| Compound | Case | Method | Remark | E_ads = E(surface + reactant) − E(surface) − E(reactant) [eV] | Overall reaction energy (isolated reactants to isolated products) [eV] | rxn energy (sep. reactants → sep. products, best site found) [eV] | Energy change on forming the adsorbed products from the separated reactants [eV] | Desorption energy E_des of the volatile product [eV] |
|---|---|---|---|---|---|---|---|---|
| α-cristobalite SiO2(101) with 4.9 single silanols per nm² | etch step (*O)SiF3 + HCOOH(g) → *OH + SiF3(OCHO)(g) (HCOOH breaking the last Si-O back bond; once the site has reacted with 2 HF), 1.63 nm² cell | r2SCAN+rVV10 | not checked against measurements | -0.78 | 0.54 | 0.45 | -0.18 | 0.72 |